Calculated properties

Lu2Ga (No. 139); HSE06; calculated band gap 0.00 eV
Mg2Zn2SnGeO8 (No. 12); HSE12; calculated band gap 4.64 eV
Ag4InBi3Sb4 (Pm); PBEsol; calculated band gap 0.00 eV
ordered AlP0.6As0.4 (No. 8); HSE06; calculated band gap 2.12 eV
In4AlP2Sb3 (No. 160); HISS; calculated band gap 0.39 eV
GeSn6C (No. 156), biaxially strained by -1.2% in the (0001) plane; HSE03; calculated band gap 0.00 eV
cristobalite-type aluminum orthophosphate (No. 82); GLLB-SC; calculated band gap 10.37 eV; vs experiment: AlPO4 (phase not stated): optical gap 8.1 eV
CsAuF5 (C2/m); HSE06; calculated band gap 0.00 eV